Calculated properties

With r2SCAN+rVV10, we obtain for BaFe2AsTe2 (Cmcm, #63) a cell volume per atom of 27.7 Å3/atom.